{"formula": "amorphous InGaZnO4", "case": "Ga atom (bonded to 5 O; to 4 O without the defect; 2.40 Å from the defect) at interstitial H (charge -1; as a hydroxyl; nearest metals Ga at 2.3 Å, Ga at 2.4 Å, Zn at 2.4 Å, In at 2.6 Å and Zn at 2.7 Å)", "xc": "HSE06 on r2SCAN geometries", "remark": "such values missed their lab check; a learned potential made the glass; it may ionize in a larger cell; metals trap two of the electrons, and in HSE06 such forms are almost never as stable as charge +1; includes a lasting rearrangement of the glass", "quadrupole coupling C_Q of ⁷¹Ga [MHz]": -13.5}
{"formula": "α-quartz silicon dioxide", "case": "Ga-for-Si substitution, charge 0, spin 1/2, about C1 symmetry, nucleus: Ga with 4 O at 1.76 to 2.00 Å, part of the defect, 2.0 Å from the atom with the most spin", "xc": "HSE06", "remark": "HSE06, which gave the structure, may spread the hole too far; the isotropic part lacks core polarization", "principal ⁶⁹Ga hyperfine value (smallest in size) [MHz]": -36.1, "principal ⁶⁹Ga hyperfine value (middle in size) [MHz]": -37.2, "principal ⁶⁹Ga hyperfine value (largest in size) [MHz]": -40.4}